Calculated properties

crystal & system & method & remark & energy difference ΔE (this structure minus the polar one) [meV per 8-atom cell] \\
\hline
ML NbOBr2 (structure type: NbOI2) & unpolarized state clamped to the polar lattice, +4% equibiaxial strain & HSE06 on r2SCAN+rVV10 geometries & not checked against measurements & 468.63 \\
ML NbOCl2 (structure type: NbOI2) & unpolarized state clamped to the polar lattice, +1% equibiaxial strain & r2SCAN+rVV10 & not checked against measurements & 86.27 \\
single layer of NbOI2-type NbOI2 & in a form with no polar shift, on the polar form's lattice & r2SCAN+rVV10 & not checked against measurements & 20.90 \\